Computed values

HfGe [Cmcm, No. 63], (100) facet, 9.3-Å-thick slab | r2SCAN+D3(BJ)+SOC (remark: doubtful) | average DOS within approximately ±0.2 eV of the Fermi level 0.599 states/eV per atom